- lone In ad-atom on Ir(100): r²SCAN+rVV10 nearest-neighbor Ir distance at the lowest-energy site 2.74 Å, height above the topmost atom of the clean surface at the most stable adsorption site 1.96 Å, atoms-in-molecules (AIM) charge at the lowest-energy site 0.61 e, absolute value of the Hirshfeld-projected spin moment on the adatom, most stable site 0.00 μ_B